First-principles data

Calculations on the etch step (*Ge)2(*GeH)Ge(SH) + H2O(g) + H2O(g) → (*Ge)(*GeH)Ge(OH)(SH) + *GeH + H2O(g) (H2O breaking the Ge-Ge back bond, with a second H2O as the proton's relay) on SH/H-terminated Ge(100)-(2×1), one SH and one H per dimer, with the SH groups all on one side of the row (initial-state site: d(Ge–S) = 2.26 Å, d(Ge–Ge) = 2.45, 2.46, 2.50 Å, cell area 1.28 nm²) with RPBE//r²SCAN+rVV10 (remark: not checked against measurements) yield an E_coads of both molecules before reaction (negative if bound) of -0.14 eV, an E_rxn, isolated reactants to isolated products of 1.20 eV, a reaction energy from the separated reactants to the separated products, at the best site found of 1.08 eV and a reaction energy from the separated reactants to the adsorbed products, before desorption of 1.19 eV.